Calculations on Pt2Al3 [P-3m1] with r2SCAN-L yield a volume of 16.0 A^3/atom.

Calculations on CdHgZn2S4 [Cm] with evGW0@r2SCAN yield a theoretical direct gap E_g,dir of 2.185 eV.